With optB88-vdW//rev-vdW-DF2, we obtain for the reaction BCl* + H* → HCl* + B* on Mo(321) (remark: not checked against measurements) a reaction energy (each species adsorbed separately) of 2.01 eV. Calculations on the dissociation of adsorbed CH3C(CH)CHC(CH)CH3 into adsorbed CH3C(C)CHC(CH)CH3 and H on Ru(10-15) with optB88-vdW//rev-vdW-DF2 (remark: not checked against measurements) yield a reaction energy (each species adsorbed separately) of -0.50 eV. With r2SCAN on r2SCAN+rVV10 geometries, we obtain for the reaction Si-O + NH3 → Si-NH2 + H-O of one molecule with one Si-O bond in a-SiO2 (normal density, bond-switching model) (typical-bond average, N = 3) (remark: the same calculation in r2SCAN+rVV10 missed its lab check on reaction energies; the glass is a bond-switching model; at some sites the attacked bond doesn't fully break) a reaction energy (from the free gas and the empty glass, negative if favourable) of 1.44 eV.